Computed values

NiPtGeSi in P21/m, (102) surface, no spin by r²SCAN -> surface energy per unit area 1.4 J/m^2
orthorhombic Ta2WO8 in Cmm2 by r²SCAN -> E_f -2.8 eV/atom
triclinic V7SiO20 in P-1 by r2SCAN+U (remark: the magnetic order is undecided) -> largest atomic magnetic moment 0.38 Bohr magnetons, μ0M 0.03 T, energy gain of the FM state over the most stable alternative spin configuration 0.0 meV per magnetic atom
AgVWO6 in P-1, gap: HSE06, wavelength: 380, thickness: 500 by r2SCAN with independent particles and HSE06's gap, where absorption reaches 1 per μm -> threshold energy hν for an absorption coefficient of 1 per micron 2.86 eV
ZnSbO3F in Pca21, (010) surface by r2SCAN+rVV10 -> ionisation potential from a semi-local functional 8.66 eV, semi-local DFT electron affinity (EA) 7.62 eV
orthorhombic HfCoSi in Pnma by r2SCAN, from the Fermi surface -> average plasma frequency 1.85 eV
tetragonal Ni2Pd2Pt5 in I4/mmm, (001) face by r²SCAN -> surface energy per unit area 1.8 J/m^2
tetragonal TlCrO4Cl in P4/n, (001) face, on: cation by r2SCAN+U -> adsorption energy for H2O bound to a cationic metal or metalloid centre -0.81 eV, adsorption energy for NH3 bound to a cationic metal or metalloid centre -1.20 eV, adsorption energy difference (H2O minus NH3) at a metal or metalloid cation site 0.39 eV